Calculated properties

| Compound | System | Functional | Remark | Mo 3d5/2 BE (vs. E$_{F}$, one-point calibration to experiment) [eV] | Mo 3d5/2 BE shift from the substrate signal [eV] |
|---|---|---|---|---|---|
| Mo(110), with half a layer of O in threefold hollows (2×1) | surface Mo atom (bonded to O and 10 Mo, and to Cl of the adsorbate; 1.1 Å below the adsorbate-free surface's top heavy atom; one of 2 alike) beside the adsorbed product of the step MoO2Cl2 → MoO2Cl* + Cl*, coverage 0.89 per nm² | PBEsol ΔSCF on r²SCAN+rVV10 geometries | its lab check passed, but had no case like this; the product may have lower forms | 228.05 | 0.15 |